Simulation summary

Ir-Ga-Al compound IrGaAl4 (I4_1/amd, tetragonal), (010) slab, thickness t = 10.5 Å | rev-vdW-DF2 | DOS near EF (about ±0.2 eV) 0.389 states/eV per atom
Sc-Co-Pt compound ScCoPt2 (P4/mmm, tetragonal) | hybrid DFT (HSE06) (remark: doubtful) | atomic volume 15.3 Å³/atom
Co4Se4BrCl3 (P1, triclinic) | SCAN+rVV10 (remark: doubtful) | mh* (harmonic average over directions) 2.000 m₀
TiCu2Al (P4mm), Hf substituting for Ti (site 2 of 3), 1 in 12 | PET-MAD-S 1.6 (machine-learned potential) | substitutional energy 0.16 eV
Ti-Ru-Ag-Al compound TiRuAgAl (I-4m2, tetragonal), (100) slab, thickness t = 5.6 Å | DFT (r2SCAN) | average distance from each atom to its closest neighbor 2.599 Å | slab thickness d between the centres of the outermost atoms 4.063 Å | closest atom–atom distance 2.516 Å
In2AlP3 (Cmc21) | HSE12s | calculated energy gap 2.10 eV
TiV2Ir (Ama2) | DFT (PBEsol) | Debye temperature ΘD from the average sound velocity 449.0 K
HfAgZn14 (Amm2), neutral Ag-on-Zn antisite (next to 11 Zn), 32-atom cell | DFT (r2SCAN) | DOS near EF (about ±0.4 eV) 0.279 states/eV per atom